{"formula": "Pt2Si", "sg": "I4/mmm", "case": "free-standing 1.09 nm diameter [100] nanowire, 24 atoms per repeat, as Pt16Si8", "xc": "PBEsol + non-self-consistent spin-orbit coupling on rescaled r2SCAN geometries", "electronic density of states at the Fermi energy, N(EF) [states/(eV atom)]": 0.518}
{"formula": "TiSi₂", "sg": "Fddd", "case": "randomly distributed substitutional F on Si sites, 2.9 defects per 100 lattice sites, i.e. 4% of the Si sublattice", "xc": "r2SCAN on PBEsol geometries", "electronic density of states at the Fermi energy, N(EF) [states/(eV atom)]": 0.34}
{"formula": "Cu", "sg": "Fm-3m", "case": "randomly distributed substitutional Ti on Cu sites, 2.9 defects per 100 lattice sites", "xc": "DFT-PBEsol", "electronic density of states at the Fermi energy, N(EF) [states/(eV atom)]": 0.37}
{"formula": "non-crystalline Ru₇₂Al₁₈C₁₀", "case": "liquid-quenched", "xc": "LDA on PBEsol geometries", "remark": "some light atoms bonded to each other; a learned potential made the glass", "D(EF) [states/(eV atom)]": 0.85}
{"formula": "Al2Sc", "sg": "Fd-3m", "case": "free-standing 0.62 nm thick (110) film, 5 atomic layers, both faces Al-terminated", "xc": "RPBE on rescaled r2SCAN geometries", "remark": "functionals differ widely on its moments", "electronic density of states at the Fermi energy, N(EF) [states/(eV atom)]": 0.825}
{"formula": "Rh", "sg": "Fm-3m", "case": "randomly distributed substitutional S on Rh sites, 2.9 defects per 100 lattice sites", "xc": "LDA on PBEsol geometries", "remark": "not fully relaxed", "electronic density of states at the Fermi energy, N(EF) [states/(eV atom)]": 1.2}
{"formula": "Au", "sg": "Fm-3m", "case": "free-standing (111) nanofilm (thickness 1.19 nm), 5 atomic layers thick, top surface covered by an ordered chlorine overlayer at 6.8 atoms nm⁻²", "xc": "RPBE on rescaled r2SCAN geometries", "N(EF) per atom of the conductor [states/(eV atom)]": 0.404}
{"formula": "Ru2Al3", "sg": "I4/mmm", "case": "free-standing 0.65 nm thick (110) film, 3 atomic layers", "xc": "RPBE on rescaled r2SCAN geometries", "electronic density of states at the Fermi energy, N(EF) [states/(eV atom)]": 0.582}
{"formula": "Al₃Zr", "sg": "I4/mmm", "case": "free-standing (001) nanofilm (thickness 1.08 nm), D0₂₃, 7 atomic layers, symmetric Al termination, cleaved 2.14 Å above the next Al–Zr plane", "xc": "DFT (r2SCAN)", "electronic density of states at the Fermi energy, N(EF) [states/(eV atom)]": 0.438}
{"formula": "Al₃Ir", "sg": "P6₃/mmc", "case": "free-standing (11-20) nanofilm (thickness 0.85 nm), 4-atomic-layer-thick film", "xc": "PBEsol + non-self-consistent spin-orbit coupling on rescaled r2SCAN geometries", "electronic density of states at the Fermi energy, N(EF) [states/(eV atom)]": 0.278}
{"formula": "W", "sg": "Im-3m", "case": "randomly placed Ta atoms on W sites, 12.0 per 100 lattice sites", "xc": "LDA on PBEsol geometries", "electronic density of states at the Fermi energy, N(EF) [states/(eV atom)]": 0.37}
{"formula": "PtAl₂", "sg": "Fm-3m", "case": "Pt lattice sites left vacant at random, 5.8 defects per 100 lattice sites, i.e. 17% of the Pt sublattice", "xc": "DFT-PBEsol", "electronic density of states at the Fermi energy, N(EF) [states/(eV atom)]": 0.40}
{"formula": "HfSi₂", "sg": "Cmcm", "case": "free-standing (110) nanofilm (thickness 0.47 nm), 8 atomic planes thick, silicon outermost on each side, initially 0.38 Å from the silicon plane beneath", "xc": "RPBE on rescaled r2SCAN geometries", "electronic density of states at the Fermi energy, N(EF) [states/(eV atom)]": 0.451}
{"formula": "NbSi2", "sg": "P6222", "case": "free-standing 0.48 nm diameter [0001] nanowire, 8 atoms per repeat, as Nb3Si5", "xc": "PBEsol + non-self-consistent spin-orbit coupling on rescaled r2SCAN geometries", "remark": "partly reconstructed from the ideal cut", "electronic density of states at the Fermi energy, N(EF) [states/(eV atom)]": 0.314}
{"formula": "Pd₂Al₃", "sg": "P-3m1", "case": "free-standing (10-10) nanofilm (thickness 0.44 nm), 4 atomic planes thick, aluminum outermost on each side", "xc": "DFT (r2SCAN)", "electronic density of states at the Fermi energy, N(EF) [states/(eV atom)]": 0.382}
{"formula": "NiSi", "sg": "Pnma", "case": "randomly placed Zr atoms on Si sites, 6.2 per 100 lattice sites, or 12% of the Si sites", "xc": "r2SCAN on PBEsol geometries", "remark": "many defects may have changed form on relaxing; a cell changed shape, which a film might not allow", "electronic density of states at the Fermi energy, N(EF) [states/(eV atom)]": 0.32}
{"formula": "non-crystalline Ni₃Si", "case": "MQ structure, ferromagnetic initial magnetization", "xc": "DFT-PBEsol", "remark": "one sample is partly crystalline; a learned potential made the glass", "D(EF) [states/(eV atom)]": 0.72, "energy above the Pm-3m crystal [eV/atom]": 0.143}
{"formula": "HfN", "sg": "Fm-3m", "case": "free-standing 1.28 nm diameter [110] nanowire, 36 atoms per repeat, as Hf18N18", "xc": "DFT (r2SCAN)", "remark": "magnetic here, unlike the bulk, perhaps spuriously; another spin state competes", "electronic density of states at the Fermi energy, N(EF) [states/(eV atom)]": 0.191}
{"formula": "RhSi", "sg": "Pnma", "case": "free-standing 1.28 nm thick (001) film, 16 atomic layers, both faces Si-terminated and cut 0.93 Å above the next Rh layer", "xc": "PBEsol on rescaled r2SCAN geometries", "electronic density of states at the Fermi energy, N(EF) [states/(eV atom)]": 0.429}
{"formula": "LuSi", "sg": "Cmcm", "case": "randomly distributed substitutional Si on Lu sites, 6.2 defects per 100 lattice sites, i.e. 12% of the Lu sublattice", "xc": "DFT-PBEsol", "remark": "many defects may have changed form on relaxing", "electronic density of states at the Fermi energy, N(EF) [states/(eV atom)]": 0.47}
{"formula": "TaN", "sg": "P-6m2", "case": "free-standing [2-1-10] nanowire (d = 1.56 nm), 52-atom Ta₂₆N₂₆ repeat unit", "xc": "RPBE on rescaled r2SCAN geometries", "electronic density of states at the Fermi energy, N(EF) [states/(eV atom)]": 0.319}
{"formula": "Al3Sc", "sg": "Pm-3m", "case": "randomly placed Si atoms on Al sites, 12.0 per 100 lattice sites, or 16% of the Al sites", "xc": "DFT-PBEsol", "electronic density of states at the Fermi energy, N(EF) [states/(eV atom)]": 0.35}
{"formula": "V3Si", "sg": "Pm-3n", "case": "randomly placed Si vacancies, 6.2 per 100 lattice sites, or 25% of the Si sites, begun with parallel moments", "xc": "DFT-PBEsol", "remark": "many defects may have changed form on relaxing", "electronic density of states at the Fermi energy, N(EF) [states/(eV atom)]": 1.2}
{"formula": "CuAl₂", "sg": "I4/mcm", "case": "randomly distributed substitutional Ti on Al sites, 2.9 defects per 100 lattice sites, i.e. 4% of the Al sublattice", "xc": "DFT-PBEsol", "electronic density of states at the Fermi energy, N(EF) [states/(eV atom)]": 0.36}